Calculated properties

compound, symmetry, system, functional, remark, result
Pb2Ni3S2, R-3m, relaxed using the r2SCAN functional, HSE06 hybrid DFT, -, "a-axis ρ₀λ figure of merit in the constant-mean-free-path approximation 21.3 ×10⁻¹⁶ Ω m²; resistivity–mean free path product for transport along c, constant-λ approximation 37.5 ×10⁻¹⁶ Ω m²; ρλ product (constant mean free path, from the direction-averaged conductivity) 24.9 ×10⁻¹⁶ Ω m²"
Ga2PdY, Cmcm, "geometry optimized at the r²SCAN level, axis convention a < c < b", DFT (PBEsol), -, "a-axis ρ₀λ figure of merit in the constant-mean-free-path approximation 13.9 ×10⁻¹⁶ Ω m²; product of bulk resistivity and electron mean free path for current along b, with constant mean free path 17.2 ×10⁻¹⁶ Ω m²; resistivity–mean free path product for transport along c, constant-λ approximation 16.7 ×10⁻¹⁶ Ω m²; ρλ product (constant mean free path, from the direction-averaged conductivity) 15.8 ×10⁻¹⁶ Ω m²"
CaIr2Ge2, I4/mmm, r2SCAN structure, r2SCAN with spin–orbit coupling, -, "a-axis ρ₀λ figure of merit in the constant-mean-free-path approximation 23.2 ×10⁻¹⁶ Ω m²; resistivity–mean free path product for transport along c, constant-λ approximation 14.9 ×10⁻¹⁶ Ω m²; ρλ product (constant mean free path, from the direction-averaged conductivity) 19.6 ×10⁻¹⁶ Ω m²"
YMgCu4, F-43m, r2SCAN structure, DFT (PBEsol), -, ρ₀λ product (constant mean free path approximation) 12.9 ×10⁻¹⁶ Ω m²
ZnZr2, I4/mmm, relaxed using the r2SCAN functional, HSE06 hybrid DFT, the lattice has imaginary phonons at 295 K in one or more functionals, "a-axis ρ₀λ figure of merit in the constant-mean-free-path approximation 11.7 ×10⁻¹⁶ Ω m²; resistivity–mean free path product for transport along c, constant-λ approximation 21.6 ×10⁻¹⁶ Ω m²; ρλ product (constant mean free path, from the direction-averaged conductivity) 13.8 ×10⁻¹⁶ Ω m²"
RuTaB, Pmma, "structure optimized with r2SCAN, axes chosen so that a > c > b", LAK, -, "a-axis ρ₀λ figure of merit in the constant-mean-free-path approximation 20.8 ×10⁻¹⁶ Ω m²; product of bulk resistivity and electron mean free path for current along b, with constant mean free path 6.51 ×10⁻¹⁶ Ω m²; resistivity–mean free path product for transport along c, constant-λ approximation 73.8 ×10⁻¹⁶ Ω m²; ρλ product (constant mean free path, from the direction-averaged conductivity) 13.9 ×10⁻¹⁶ Ω m²"
AlHf3N, Cmcm, "geometry optimized at the r²SCAN level, axis convention a < c < b", DFT (PBEsol), -, "a-axis ρ₀λ figure of merit in the constant-mean-free-path approximation 8.42 ×10⁻¹⁶ Ω m²; product of bulk resistivity and electron mean free path for current along b, with constant mean free path 50.7 ×10⁻¹⁶ Ω m²; resistivity–mean free path product for transport along c, constant-λ approximation 17.0 ×10⁻¹⁶ Ω m²; ρλ product (constant mean free path, from the direction-averaged conductivity) 15.2 ×10⁻¹⁶ Ω m²"
Mo6SbS8, R-3, r2SCAN structure, r2SCAN with spin–orbit coupling, -, "a-axis ρ₀λ figure of merit in the constant-mean-free-path approximation 69.1 ×10⁻¹⁶ Ω m²; resistivity–mean free path product for transport along c, constant-λ approximation 26.8 ×10⁻¹⁶ Ω m²; ρλ product (constant mean free path, from the direction-averaged conductivity) 45.2 ×10⁻¹⁶ Ω m²"
Pt3NaO4, Pm-3n, relaxed using the r2SCAN functional, DFT (PBEsol), -, ρ₀λ product (constant mean free path approximation) 21.8 ×10⁻¹⁶ Ω m²
B33 PtHf, Cmcm, "geometry optimized at the r²SCAN level, axis convention a < c < b", r2SCAN meta-GGA, the lattice has imaginary phonons at 295 K in one or more functionals, "a-axis ρ₀λ figure of merit in the constant-mean-free-path approximation 13.0 ×10⁻¹⁶ Ω m²; product of bulk resistivity and electron mean free path for current along b, with constant mean free path 20.7 ×10⁻¹⁶ Ω m²; resistivity–mean free path product for transport along c, constant-λ approximation 20.5 ×10⁻¹⁶ Ω m²; ρλ product (constant mean free path, from the direction-averaged conductivity) 17.2 ×10⁻¹⁶ Ω m²"
Nb5Se4, I4/m, relaxed using the r2SCAN functional, DFT (PBEsol), -, "a-axis ρ₀λ figure of merit in the constant-mean-free-path approximation 26.8 ×10⁻¹⁶ Ω m²; resistivity–mean free path product for transport along c, constant-λ approximation 14.6 ×10⁻¹⁶ Ω m²; ρλ product (constant mean free path, from the direction-averaged conductivity) 21.0 ×10⁻¹⁶ Ω m²"
LuSi, Cmcm, -, RPBE, not checked against measurements, "a-axis ρ₀λ figure of merit in the constant-mean-free-path approximation 45.2 ×10⁻¹⁶ Ω m²; product of bulk resistivity and electron mean free path for current along b, with constant mean free path 31.2 ×10⁻¹⁶ Ω m²; resistivity–mean free path product for transport along c, constant-λ approximation 7.62 ×10⁻¹⁶ Ω m²; direction-averaged ρ₀λ product (constant mean free path approximation) 16.2 ×10⁻¹⁶ Ω m²"